Compound & Symmetry & Case & Theory & Remark & Result \\
\hline
aluminum diboride & No. 191 & applied [112̄0]–[11̄00] shear of +3.6% & DFT (r2SCAN) & - & ⟨dNN⟩ 1.924 Å; shortest bond length from Al to its first coordination sphere 2.357 Å; longest center-to-vertex distance in the Al coordination polyhedron 2.400 Å \\
IrCu₄Ag & No. 156 & +3% strain along [112̄0], no Poisson relaxation & BEEF-vdW & - & energy relative to the unstrained structure 7.115 meV per atom; longitudinal stress in uniaxial tension (+) or compression (−) 5.588 GPa \\
ScB4As5 & I-4 & - & DFT (r2SCAN) & - & calculated lowest direct band-gap energy E_dir 1.875 eV \\
ordered Ge₀.₅Sn₀.₂₅Si₀.₂₅O₂ & No. 44 & - & SCAN & - & calculated Eg 2.47 eV \\
ScSbSe₃ & - & 2D form, both in-plane lattice constants changed by -0.8% & DFT (r2SCAN) & without LO-TO splitting & highest phonon wavenumber at q = 0 (without LO–TO splitting) 286 cm-1 \\
TaVPt8 & Cmmm & on the lattice of ZrTaPt8 & rMS-RPBEl & doubtful: the average over energy may be far from the value at the Fermi level itself, and can even change the other way & density of states N(E) averaged over approximately EF ± 0.2 eV 1.194 states/eV per atom \\
Nb6MnMg & Pm-3 & - & DFT (r2SCAN) & - & isotropic shear modulus μ (Hill approximation) 50.16 GPa; Young's modulus (Voigt–Reuss–Hill average) 136.9 GPa; C11 307.7 GPa; C12 99.70 GPa; C44 29.33 GPa; VRH Poisson's ratio 0.365 \\
Mg₂SiS₄ & No. 164 & - & DFT (r2SCAN) & - & ΔHf -1.30 eV atom⁻¹ \\
Mg₅BeNiS₈ & No. 71 & - & PET-MAD-S 1.6 (machine-learned potential) & without LO-TO splitting & highest phonon wavenumber at q = 0 (without LO–TO splitting) 421 cm-1 \\
Zr₃Ir₂RhAl₃ & No. 189 & - & WC & doubtful: it includes the strain energy of another functional's geometry & ΔHf -0.92 eV atom⁻¹ \\
Hg₄AgAl₃ & No. 123 & - & optB86b-vdW & - & V/N 20.2 Å^3/atom \\
IrN2 & P21/c & +1% uniaxial strain along [010], other dimensions held & GLLB-SC & - & reciprocal of the direction-averaged inverse hole effective mass 0.396 m_e \\